r2SCAN+U+rVV10 run on trigonal Mn2AgTl3Cl9 (space group P-3m1) finished: mean atoms-in-molecules (AIM) basin volume for Tl = 31.1 Å3, mean atoms-in-molecules (AIM) basin volume for Ag = 16.1 Å3, mean atoms-in-molecules (AIM) basin volume for Mn = 10.2 Å3, mean atoms-in-molecules (AIM) basin volume for Cl = 27.1 Å3
DFT (r2SCAN) run on cubic Mg2YLa (space group Fm-3m) finished: mean atoms-in-molecules (AIM) basin volume for La = 32.0 Å3, mean atoms-in-molecules (AIM) basin volume for Y = 24.9 Å3, mean atoms-in-molecules (AIM) basin volume for Mg = 30.7 Å3